* O vacancy with added H and OH near the interface of GeO2 on Ge(001), 0.4 Å from interface 1 on the amorphous GeO$_2$ side: DFT (r2SCAN) (remark: one site in one model; one charge is only metastable; a lower structure may be missing; the same calculation in HSE06 missed its lab check) thermodynamic transition level ε(+2/+1) relative to the Ge valence band maximum 0.58 eV, thermodynamic transition level ε(+2/0) relative to the Ge valence band maximum -0.35 eV, thermodynamic transition level ε(+1/0) relative to the Ge valence band maximum -1.29 eV
* fluorine–oxygen-vacancy complex in the vicinity of the Ge(001)–Al$_2$O$_3$ interface, a-Al$_2$O$_3$, 0.4 Å from interface 1 = upper Ge(001) surface in contact with Al$_2$O$_3$: hybrid DFT (HSE06) (remark: one site in one model; a metastable level; includes a wider rearrangement of the stack; its depth differs with its charge; this method missed its lab check) thermodynamic transition level ε(0/-1) relative to the Ge valence band maximum 0.36 eV